At the r2SCAN with HSE06's shift level, amorphous MgSiOxNy (Mg:Si = 50:50, O:N = 80:20) (remark: a learned potential made the glass) shows a calculated optical band gap (Tauc) of 5.177 eV and a n(633 nm) of 1.690.